r2SCAN on HSE06 geometries run on diamond cubic Si (space group Fd-3m, No. 227), Li–Pt complex (Li_i–Pt_Si), charge 0, spin 1/2, about C1 symmetry, nucleus: Si with 1 Pt at 2.34 Å, 3 Si at 2.37 to 2.38 Å and 1 Li at 2.66 Å, 2.34 Å from the atom with the most spin (remark: the ground state is unsure) finished: Voronoi spin population of the atom = 0.001 electrons
DD-PBE0 on HSE06 geometries run on β-Si3N4 (space group P63/m, No. 176), Bi atom occupying a Si lattice site, charge 0, spin 1/2, about Cs symmetry, nucleus: Si with 4 N at 1.69 to 1.76 Å, 1.69 Å from the atom with the most spin, mean of 2 alike (remark: this charge is never the stable one) finished: Voronoi spin population of the atom = 0.003 electrons
r2SCAN on HSE06 geometries run on HfO2 (space group Pca21), Ta on Hf's site next to Zr on Hf's site, charge -1, spin 1, about C1 symmetry, nucleus: Ta with 7 O at 2.12 to 2.30 Å, part of the defect and with the most spin (remark: the electron may be partly the host's own) finished: Voronoi spin population of the atom = 1.240 electrons
r2SCAN on HSE06 geometries run on 4H-SiC (space group P63mc), Mg on Si's site next to interstitial C, 4H polytype, charge +1, spin 1/2, on the quasi-cubic site of Si, about Cs symmetry, nucleus: Si with 4 C at 1.87 to 1.95 Å, 3.04 Å from the atom with the most spin, mean of 2 alike finished: Voronoi spin population of the atom = 0.016 electrons
DD-PBE0 on HSE06 geometries run on wurtzite AlN (space group P63mc), Hf on Al's site next to Sc on Al's site, charge -1, spin 1, about Cs symmetry, nucleus: Sc with 4 N at 2.09 to 2.15 Å, part of the defect, 2.79 Å from the atom with the most spin finished: Voronoi spin population of the atom = 0.554 electrons
hybrid DFT (HSE06) run on HfZrO4 (space group Pc), Y on Hf's site next to interstitial H, polar orthorhombic phase, Hf and Zr in alternate (001) planes, charge +1, spin 1/2, about C1 symmetry, nucleus: Hf with 7 O at 2.07 to 2.16 Å and 1 H at 2.42 Å, 3.22 Å from the atom with the most spin finished: Voronoi spin population of the atom = -0.005 electrons, d-projected spin magnetization within the atom's PAW sphere = -0.005 electrons
DD-PBE0 on HSE06 geometries run on zircon-type HfSiO4, Ti–F complex (Ti_Hf–F_O), charge -1, spin 1, about Cs symmetry, nucleus: Ti with 7 O at 2.11 to 2.36 Å, part of the defect and with the most spin finished: Voronoi spin population of the atom = 1.739 electrons
DD-PBE0 on HSE06 geometries run on monoclinic ZrO2 (space group P21/c, No. 14), Ta–Ca complex (Ta_Zr–Ca_Zr), charge -2, spin 1/2, about C1 symmetry, nucleus: Zr with 7 O at 2.07 to 2.27 Å, 3.46 Å from the atom with the most spin finished: Voronoi spin population of the atom = 0.016 electrons
PBEsol on HSE06 geometries run on wurtzite GaN (space group P63mc, No. 186), P–Be complex (P_N–Be_Ga), charge 0, spin 1/2, about Cs symmetry, nucleus: P with 3 Ga at 2.24 to 2.25 Å and 1 Be at 2.25 Å, part of the defect and with the most spin finished: Voronoi spin population of the atom = 0.377 electrons
hybrid DFT (HSE06) run on zinc-blende InP, Pt atom occupying an In lattice site, charge +1, spin 1, about Cs symmetry, nucleus: P with 1 Pt at 2.35 Å and 3 In at 2.59 to 2.63 Å, 2.35 Å from the atom with the most spin, mean of 2 alike (remark: the ground state is unsure) finished: Voronoi spin population of the atom = 0.210 electrons, PAW-sphere s spin population of the atom = 0.009 electrons, PAW-sphere p spin population of the atom = 0.098 electrons, d-projected spin magnetization within the atom's PAW sphere = 0.005 electrons
PBEsol on HSE06 geometries run on zinc-blende GaP (space group F-43m), N on P's site next to a vacancy of Ga, charge -2, spin 1/2, about C1 symmetry, nucleus: P with 4 Ga at 2.36 to 2.41 Å, 7.45 Å from the atom with the most spin finished: Voronoi spin population of the atom = 0.035 electrons
DD-PBE0 on HSE06 geometries run on zinc-blende GaAs (space group F-43m, No. 216), Ga–As complex (Ga_As–As_Ga), charge -1, spin 1/2, about C3v symmetry, nucleus: Ga with 1 Ga at 2.39 Å and 3 As at 2.47 to 2.50 Å, 4.63 Å from the atom with the most spin, mean of 3 alike (remark: this charge is never the stable one) finished: Voronoi spin population of the atom = 0.003 electrons
r2SCAN on HSE06 geometries run on α-Al2O3, Y–F complex (Y_Al–F_O), charge 0, spin 1/2, about C1 symmetry, nucleus: Y with 6 O at 2.08 to 2.97 Å and 1 F at 2.12 Å, part of the defect and with the most spin (remark: this charge is never the stable one) finished: Voronoi spin population of the atom = 0.311 electrons
r2SCAN on HSE06 geometries run on sinoite (Si2N2O), Cr atom occupying a Si lattice site, charge -1, spin 3/2, about C1 symmetry, nucleus: Si with 1 O at 1.63 Å and 3 N at 1.68 to 1.73 Å, 3.08 Å from the atom with the most spin finished: Voronoi spin population of the atom = 0.008 electrons
PBEsol on HSE06 geometries run on zinc-blende Si0.5Ge0.5, Zn atom occupying a Si lattice site, an ordered alloy, charge 0, spin 1, about C3v symmetry, nucleus: Zn with 4 Ge at 2.37 to 2.46 Å, part of the defect, 2.46 Å from the atom with the most spin (remark: probably depends on the cell's size) finished: Voronoi spin population of the atom = 0.108 electrons
r2SCAN on HSE06 geometries run on cubic Y2O3 (space group Ia-3, No. 206), Si–Si complex (Si_Y–Si_Y), charge +1, spin 1/2, on the Y site with 6 O at a mean 2.28 Å and the Y site with 6 O at a mean 2.28 Å, about C1 symmetry, nucleus: Si with 4 O at 1.65 to 1.70 Å, part of the defect, 3.63 Å from the atom with the most spin (remark: this charge is never the stable one) finished: Voronoi spin population of the atom = 0.001 electrons
PBEsol on HSE06 geometries run on hexagonal La2O3 (space group P-3m1, No. 164), Y–Ge complex (Y_La–Ge_La), charge 0, spin 1/2, about Cs symmetry, nucleus: La with 7 O at 2.37 to 2.83 Å, 3.87 Å from the atom with the most spin, mean of 2 alike (remark: this charge is never the stable one) finished: Voronoi spin population of the atom = 0.007 electrons
PBEsol on HSE06 geometries run on diamond-cubic Ge (space group Fd-3m, No. 227), Sb-vacancy complex (v_Ge–Sb_Ge), at the measured lattice, charge -2, spin 1/2, about Cs symmetry, nucleus: Ge with 4 Ge at 2.45 to 2.46 Å, 4.3 Å from the atom with the most spin, mean of 2 alike (remark: probably depends on the cell's size) finished: Voronoi spin population of the atom = 0.015 electrons